First-principles data

When Zr5Au3 in No. 123 is calculated with r2SCAN, the energy of formation is -0.47 eV/atom.
When Fe7Si in I4/mmm is calculated with PET-OMat-S (machine-learned potential), the bulk modulus is 156 GPa.
When ZrIrNiSn in R3m (-1.2% uniaxial strain along [11-20]) is calculated with HSE06, the theoretical band gap is 0.00 eV.
We ran PBEsol on Ni2SiGe in No. 225 (at 12 GPa) and found that its density of states within about 0.2 eV of the Fermi level is 0.335 states/eV per atom and its mean Fermi velocity is 6.683 10⁵ m/s.
When PbZrSn2O7 in No. 11 is calculated with r2SCAN, the hole mass (harmonic mean over directions) is 1.895 m_e.
When carbon diselenide (CSe2) in No. 167 (at 1 GPa) is calculated with HSE06+D3, the lattice constant a is 12.27 Å, the lattice constant c is 15.77 Å, the density is 3.297 g/cm³, the mean distance to the nearest neighbour is 1.685 Å and the shortest distance from C to another atom is 1.683 Å.
We ran PET-OMat-S (machine-learned potential) on V2Pd2GeSi in No. 26 and found that its shear modulus (Hill average) is 65.64 GPa, its Young's modulus (Hill average) is 170.9 GPa, its Poisson's ratio (Hill average) is 0.302, its longitudinal speed of sound in a polycrystal is 5.434 km/s, its transverse speed of sound in a polycrystal is 2.894 km/s and its elastic Debye temperature is 393.2 K.
When bismuth iridate pyrochlore (+0.75% biaxial strain in the (111) plane) is calculated with PET-OMAD-S (machine-learned potential), the volume is 12.5 Å³/atom.
When Ru6CoSi7 in No. 123 is calculated with AM05 (remark: doubtful: it includes the strain energy of another functional's geometry), the energy of formation is -0.74 eV/atom.
We ran SevenNet-l3i5 (machine-learned potential) on WPd2NiGe2 in No. 115 (at 12 GPa) and found that its volume is 14.1 Å³/atom.
We ran PBEsol on BaTeWO6 in No. 143 and found that its shear modulus (Hill average) is 19.82 GPa, its Young's modulus (Hill average) is 52.59 GPa, its elastic constant C11 is 113.5 GPa, its elastic constant C12 is 82.80 GPa and its elastic constant C13 is 27.84 GPa.
When GaAlPAs in No. 25 (+1.5% biaxial strain in the (100) plane) is calculated with QSGW, the theoretical smallest direct gap is 2.234 eV.